First-principles data

alpha-Al2O3, La–Ca complex (LaAl–CaAl), charge 0, spin 1/2, about C1 symmetry, nucleus: O with 2 Al at 1.87 to 1.92 Å, 1 O at 2.14 Å, 1 La at 2.18 Å and 1 Ca at 2.24 Å, 2.14 Å from the atom with the most spin; DFT-HSE06; ¹⁷O HFC principal value Aii (lowest in magnitude): -2.97 MHz; ¹⁷O A-tensor eigenvalue of intermediate magnitude: -3.42 MHz; ¹⁷O A-tensor eigenvalue of largest magnitude: -212 MHz; core-polarization contribution to the ¹⁷O isotropic hyperfine coupling constant: 58.5 MHz
AsGa (F-43m, cubic), O_i at the As core of the full 60° dislocation, Burgers vector 1/2⟨110⟩, line along ⟨110⟩, glide plane (111), core structure: glide set, with a 5/7 ring and a single period, one defect per 16.0 Å of line; HSE06 on r2SCAN geometries (remark: the same calculation in r2SCAN missed its lab check in Si); Eb to the dislocation (Eb > 0 attractive), EF − E_VBM = 0.17 eV: 2.07 eV; Eb to the dislocation (Eb > 0 attractive), EF − E_VBM = 1.08 eV: 1.07 eV
cubic BN, vacancy–C complex (VB–CB), charge -1, spin 1/2, about Cs symmetry, nucleus: N with 4 B at 1.56 to 1.59 Å, 2.44 Å from the atom with the most spin, mean of 2 alike; r2SCAN on HSE06 geometries; ¹⁴N quadrupole coupling constant e²qQ/h: 0.11 MHz; atomic spin population (Voronoi partitioning): 0.040 electrons
a-InGaZnO (In:Ga:Zn = 1:4:1), O atom (of a hydroxyl; neighbours Ga at 1.97 Å (which has 5 O), In at 2.15 Å (6 O), Zn at 2.21 Å (5 O); H at 0.997 Å; 1.0 Å from the defect) at interstitial H (charge +1; as a hydroxyl; nearest metals Zn at 2.5 Å, Ga at 2.6 Å, In at 2.6 Å, Ga at 2.8 Å and Ga at 2.8 Å), smeared by 1 eV, energy axis anchored to the peak position measured for ZnO; r2SCAN with half a core hole (remark: such values missed their lab check; a learned potential made the glass; includes a lasting rearrangement of the glass); leading-edge position of the O K-edge XAS at σ_abs = 0.25 Mb: 533.54 eV; center of gravity of the O K-edge absorption from 528 to 548 eV: 540.42 eV; photon energy of the 1st of 2 absorption maxima at the oxygen K edge: 534.5 eV; O K-edge photoabsorption peak location (no. 2 of 2): 539.8 eV
baddeleyite-type HfO2, Zr–Ca complex (ZrHf–CaHf), charge -1, spin 1/2, about C1 symmetry, nucleus: Hf with 7 O at 1.97 to 2.27 Å, 2.12 Å from the atom with the most spin; r2SCAN on HSE06 geometries (remark: this charge is never the stable one); atomic spin population (Voronoi partitioning): -0.011 electrons
Si3H8 adsorbate on Si-terminated Mo3Si(110) bearing 8.9 Cl atoms nm⁻², A = 1.35 nm²; r2SCAN+rVV10//rev-vdW-DF2 (remark: the same calculation in rev-vdW-DF2 missed its lab check on clean surfaces; it may split as it lands; it binds differently on the clean surface); adsorption energy relative to that on the clean surface (positive = destabilized): 1.80 eV
stepped Ir(100) surface with a single Pd adatom at a close-packed step; transition-state theory on r2SCAN+rVV10 (remark: this method missed its lab check on barriers); terrace hopping rate per path at 25 °C: 0.0021 s⁻¹; terrace hopping rate per path at 100 °C: 2.3 s⁻¹; terrace hopping rate per path at 250 °C: 6900 s⁻¹; terrace hopping rate per path at 400 °C: 580000 s⁻¹
(01-12) CrF3 at the fivefold site, reaction Cr(NMe2)2* + F* → Cr vacancy + CrF(NMe2)2(g) at a top Cr atom (originally bonded to 5 F), cell area 1.27 nm²; r2SCAN+rVV10 (remark: not checked against measurements; a state may be metastable; another spin state is close in energy; includes a rearrangement of the surface); desorption energy (E_des) of the etch product: 5.84 eV
bare W(110), band of the C-O stretch of CO bonded to Mo (the 3rd highest in wavenumber of 3 such; one mode per cell) at the reacting site after the step Mo(CO)6 → Mo(CO)5* + CO*, 1.1 nm² cell; DFT-PBEsol (remark: such values missed their lab check in r2SCAN+rVV10; the product may have lower forms); harmonic frequency ω: 1971 cm⁻¹
the reaction SiF3CH3* → CH3* + SiF3* on Mo/Si-terminated tetragonal MoSi2(110); optB88-vdW//rev-vdW-DF2 (remark: the same calculation in rev-vdW-DF2 missed its lab check; DFT didn't follow the whole path); activation energy from the adsorbed reactant: 0.95 eV; ETS − E(gas-phase reactant): 0.47 eV
N2OSi2 (Cmc2_1, orthorhombic), P–C complex (PSi–CN), minimum-energy configuration at every charge state; DFT-HSE06 (remark: the pair may not be bound; not checked against measurements); E(0/2−) - E_VBM: 5.63 eV; dε(0/-2)/dP, referenced to the VBM: 47 meV/GPa; d(EC − ET)/dp, 0/-2 level: 11 meV/GPa
monoclinic-phase HfO2(001) capacitor with Ti3AlC(001) electrodes, H on O's site (1.6 Å into the monoclinic HfO2(001) from the electrode's outer plane; nearest its centre are H at 0.0 Å, Ti at 1.8 Å and Hf at 2.0 Å) in a stack; PBEsol on r2SCAN geometries (remark: atoms' shifts narrowly missed their lab check; one small model of the interface; the stack's own moments are left out); defect-induced initial-state Ti 2p CLS of a single atom at 1.8 Å from the centre of the defect: -0.25 eV; defect-induced initial-state Hf 4f CLS of a single atom at 2.0 Å from the centre of the defect: -0.06 eV; defect-induced initial-state Hf 4f CLS of a single atom at 2.1 Å from the centre of the defect: -0.09 eV; defect-induced initial-state O 1s CLS of a single atom at 2.4 Å from the centre of the defect: 0.23 eV; defect-induced initial-state O 1s CLS of a single atom at 2.6 Å from the centre of the defect: 0.02 eV; defect-induced initial-state Al 2p CLS of a single atom at 2.6 Å from the centre of the defect: 0.09 eV
low-cristobalite SiO2(101) covered with NH2 at an areal density of 4.9 nm⁻², Cl atom (in AlCl2; bonded to Al; one of 2 alike) of the adsorbed product of the step N-H* + AlCl3 → N-AlCl2* + HCl, adsorbed at an areal density of 0.61/nm²; r2SCAN ΔSCF on r2SCAN+rVV10 geometries (remark: not checked against measurements; one of several forms of this termination; the surface is metastable, as it has a lower form; the product may have lower forms); Cl 2p3/2 binding energy minus that of Cl bonded to Al in gaseous AlCl3: -3.06 eV; initial-state term of ΔEB(Cl 2p3/2) relative to Cl attached to Al in AlCl3 gas: -2.31 eV; final-state effect on the Cl 2p3/2 core-electron binding energy shift from Cl bonded to Al in gaseous AlCl3: -0.75 eV
HfZrO4 (Pc), interstitial N, net spin 0 μB at charge +3 and 1 μB at charge +2, in a metastable form at charge +2; HISS (remark: one vibration describes it poorly; such values missed their lab check); Huang–Rhys factor on the q = +3 potential energy surface, starting from the q = +2 structure: 36; effective phonon frequency ħΩ for charge state +3 in the +3/+2 configuration coordinate diagram: 61 meV; Huang–Rhys factor on the q = +2 potential energy surface, starting from the q = +3 structure: 97; effective phonon frequency ħΩ for charge state +2 in the +3/+2 configuration coordinate diagram: 40 meV
reaction Ni(CH3C(O)CHC(CH2)O)* → Ni* + CH3C(O)CHC(CH2)O* on Ni/Si-terminated NiSi(010) (axes b < a < c); RPBE//rev-vdW-DF2 (remark: this method puts whole depositions too far uphill); energy of reaction with all species adsorbed separately: -0.81 eV
diamond cubic Si (Fd-3m, cubic), C–C complex (CSi–CSi), spin state with total moment 0 μB for defect charge 0 and 1 μB for defect charge -1; DFT-HSE06 (remark: the spin is unsure; may be a broken-symmetry spin state; the pair isn't bound at some charges; other motions may carry the capture; such barriers missed their lab check, and real ones can be far lower); Marcus-theory energy barrier to electron capture, initial charge 0: 0.73 eV
amorphous Al2O3 on amorphous InGa3Zn2O8, O atom (bonded to 1 H at 0.97 Å, 1 Ga at 1.95 Å and 2 Zn at 2.02 to 2.10 Å; bonded to the added H; 2.4 Å into the amorphous InGa3Zn2O8 from the interface) at W on Ga's site with added H (charge +4; 2.5 Å into the amorphous InGa3Zn2O8 from the interface) in a stack; PBEsol ΔSCF on HSE06 geometries (remark: atoms' shifts narrowly missed their lab check; one small model of the interface; includes a wider rearrangement of the stack; an unsure alignment; a lower structure may be missing); O 1s BE shift vs. the same atom without the defect: 2.89 eV; initial-state contribution to the O 1s core-level shift relative to the same atom without the defect: 2.36 eV; O 1s chemical shift due to final-state effects, relative to the same atom in the defect-free system: 0.53 eV
one excess Sn atom in hydrogenated a-SiCN at 21 at.% H, mean of per-cell minimum-energy sites; r2SCAN+rVV10 on r2SCAN geometries (remark: not checked against measurements; the glass is a bond-switching model; the guest binds to a flaw of the glass in some cells; charge or spin leaves the guest in some cells; a charge between them is left out, as it didn't stay on the guest; inside a band); E(4+/2+) - E_VBM: -0.17 eV
clean p(2×2)-reconstructed Si0.5Ge0.5(100) surface with asymmetric dimers, surface Si atom (bonded to Si and Ge, and to 2 O of the adsorbate; 0.8 Å below the adsorbate-free surface's top heavy atom) beside reacted O2 (split into O (on Si) and O (on Ge and Si)), adsorbed at an areal density of 0.82/nm²; r2SCAN+rVV10 (remark: one random arrangement of the alloy; other products may be lower); d_Si-Si: 2.34 angstrom; bonded Si–Ge distance: 2.49 angstrom; minimum substrate–adsorbate bond length d(Si–O): 1.68 angstrom; distance from Si to its farthest bonded O neighbour in the adsorbate: 1.80 angstrom
RuTi (Pm-3m, cubic), Rh diffusing by the vacancy mechanism, substitutional on the Ru site, paired with a Ru vacancy, chemical potentials limited by the elemental phases or spontaneous vacancy formation, competing compounds neglected; optB86b-vdW on r2SCAN geometries (remark: the same calculation in r2SCAN missed its lab check; an upper bound; diffusion in real samples may be far faster); activation energy of diffusion with equilibrium vacancies, Ru-rich: 6.65 eV; activation energy of diffusion with equilibrium vacancies, Ti-rich: 5.12 eV
Pt(MeCp)Me3 adsorbed on GaN(0001), with NH2 on three in four of the top Ga atoms and NH3 on the rest, undissociated, 0.95 molecules/nm²; r2SCAN+rVV10 (remark: the slab has an unscreened polarization field); deformation energy of the surface: 0.01 eV; deformation energy of the adsorbate: 0.02 eV; interaction energy of the strained adsorbate and surface in the distortion/interaction analysis: -0.64 eV; dispersion component of the adsorption energy from the nonlocal correlation functional: -0.44 eV
(CH3)2NNH2* → N(CH3)2* + NH2* on PF3-precovered Mo(110) (3.6 PF3/nm²), A = 1.12 nm²; harmonic transition-state theory on RPBE//rev-vdW-DF2 (remark: may be too fast, as any rise to the separated fragments isn't counted); log10(kf/s⁻¹) at 200 °C: 9.5; log10(kf/s⁻¹) at 300 °C: 10.2; log10(kf/s⁻¹) at 400 °C: 10.7
ZrO2(-111) (monoclinic, hydroxylated, bridging OH at 4.5 nm⁻²), surface Zr atom (bonded to 6 O, and to N of the adsorbate; 1.3 Å below the adsorbate-free surface's top heavy atom) beside intact adsorbed SiH(NMe2)3, adsorbed at an areal density of 0.75/nm²; PBEsol ΔSCF on r2SCAN+rVV10 geometries (remark: its lab check passed, but had no case like this; a bond of the surface opens; less sure for a transition metal in a compound); Zr 3d5/2 binding energy shift relative to the substrate peak: 0.17 eV
a single Ga adatom on Ti(0001); r2SCAN+rVV10 (remark: this method missed its lab check on metal adatoms); adsorption energy referenced to the isolated gas-phase atom (negative if bound): -3.408 eV